DFT results

Calculations on magnesium cadmium phosphide (Mg2CdP2) (space group P-3m1) with DD-r2SCANH with spin-orbit coupling yield a calculated band gap E_g of 1.36 eV.

Calculations on lithium beryllium aluminum boride (Li2Be4Al2B3) (space group I4/mmm) with DFT (PBEsol) yield a calculated band gap E_g of 0.00 eV.

Calculations on the Ac-Tc-Ga compound AcTc4Ga2 (space group Cmmm) with r2SCAN meta-GGA yield a calculated band gap E_g of 0.00 eV.

Calculations on BaSeS2 (space group P-42_1m) with DD-RSH-CAM with spin-orbit coupling yield a calculated band gap E_g of 2.58 eV.

Calculations on LaTmO3 (space group Pnma) with r2SCAN meta-GGA (remark: 4f levels left out) yield a calculated band gap E_g of 5.03 eV.

With HSE06 hybrid DFT, we obtain for rock salt SnSe a calculated band gap E_g of 0.00 eV. As measured, SnSe (orthorhombic, Pnma) has a band gap of 0.9 eV.

With HSE06 hybrid DFT, we obtain for Cs3BiBr6 (space group P42/m) a calculated band gap E_g of 4.23 eV.

With HSE06 hybrid DFT, we obtain for lithium strontium arsenide (Li4SrAs2) (space group R-3m) a calculated band gap E_g of 1.48 eV.